Simulation summary

Within r2SCAN meta-GGA, Zr₅Rh₄Pd in P4/mmm is found to have a states at the Fermi level of 0.84 per eV per atom.
Rb3B6O10Br in R3m was studied in HSE06 hybrid DFT, where its calculated least direct gap equals 6.57 eV, its calculated band gap with spin-orbit coupling equals 6.41 eV and its calculated least direct gap with spin-orbit coupling equals 6.42 eV.
YCrGa₅ in P4/mmm was studied in r2SCAN meta-GGA, where its calculated band gap equals 0.00 eV.
GaSbTe₃ in P2₁/m was studied in r²SCAN+rVV10, where its mean Bader charge (Ga) equals 0.67 e, its mean Bader charge (Sb) equals 0.64 e and its mean Bader charge (Te) equals -0.44 e.
VFe3Co2 in C2/m was studied in r2SCAN meta-GGA, where its mean Bader basin volume (V) equals 9.8 Å³, its mean Bader basin volume (Fe) equals 11.6 Å³ and its mean Bader basin volume (Co) equals 12.6 Å³.
C₁₂H₁₂N₂O₂S₂Zn in Fdd2 was studied in r²SCAN+rVV10, where its hole mass (along c) equals 3.2 m_e and its hole mass (along a) equals 5.9 m_e.
CdGa₄P₄S in R3m was studied in HSE06 hybrid DFT, where its calculated least direct gap equals 2.36 eV and its calculated band gap with spin-orbit coupling equals 2.33 eV.
TiCuBi in Pmma was studied in r²SCAN+rVV10, where its absorption of a small sphere in water (400 to 700 nm) equals 13 μm²/μm³ and its absorption of a small sphere in water (700 to 1350 nm) equals 4.1 μm²/μm³.
Ag₆Al₅ in P1 was studied in r2SCAN meta-GGA, where its volume equals 16.4 Å³ per atom.
TlSr₂CoO₅ in Cmc2₁ was studied in r²SCAN+U, where its sizes of spin moments (with spin-orbit coupling, Co) equals 2.75 μB.
Sc₅HfIn₆ in Immm was studied in r2SCAN meta-GGA, where its electrons per atom (filled shells, In 5p) equals 2.4 and its band centre from the Fermi level (filled shells, In 5p) equals -2.71 eV.
ordered Cs₀.₇₅Na₀.₂₅O₂ in I-42m was studied in r2SCAN meta-GGA, where its magnetic moment equals 0.00 μB per atom.
Within r²SCAN+rVV10, C₁₂H₁₉O₄P in P2₁ is found to have a volume of 8.9 Å³ per atom.
Within r2SCAN meta-GGA, MgAu₅ in C2/m is found to have a resistivity times mean free path along worst axis of 11.5 ×10⁻¹⁶ Ω m².
MnNi7As2 in I4/mmm was studied in r2SCAN meta-GGA, where its electrons per atom (filled shells, As 4p) equals 3.9 and its band centre from the Fermi level (filled shells, As 4p) equals -5.27 eV.
V₅W₄Rh in P4/mmm was studied in r2SCAN meta-GGA, where its bulk modulus equals 257 GPa.